Calculated properties

* Rb2Zn2H4ClF [I4/mmm]: DFT-r2SCAN formation energy from the elements -0.7 eV atom⁻¹
* CoTi2 [I4/mcm]: DFT-PBEsol formation energy from the elements -0.3 eV atom⁻¹
* ZrSc3 [P-6m2]: DFT-r2SCAN formation energy from the elements 0.0 eV atom⁻¹
* AlB2-type MnB2: rSCAN (remark: doubtful: it includes the strain energy of another functional's geometry) formation energy from the elements -0.4 eV atom⁻¹; vs measured: formation enthalpy -94.1 kJ/mol (hexagonal, 298.15 K)
* In2CdSiAs2P2 [Fmm2]: DFT-r2SCAN formation energy from the elements -0.3 eV atom⁻¹
* Ca6GeO8 [Fm-3m]: DFT-PBEsol formation energy from the elements -2.8 eV atom⁻¹
* RhTiLiGe [F-43m]: MS1 formation energy from the elements -0.8 eV atom⁻¹
* Cd3SnSTe3 [Pm]: DFT-HSE06 formation energy from the elements -0.4 eV atom⁻¹
* Sn8Ru3Mn [P422]: mBEEF (remark: doubtful: it includes the strain energy of another functional's geometry) formation energy from the elements -0.2 eV atom⁻¹
* Al3CuSc2 [P-6m2]: DFT-PBEsol formation energy from the elements -0.4 eV atom⁻¹
* HgCd2ZnSe4 [Cm]: r2SCAN+SOC formation energy from the elements -0.6 eV atom⁻¹
* La2InTe [Cmcm]: DFT-HSE06 formation energy from the elements -1.2 eV atom⁻¹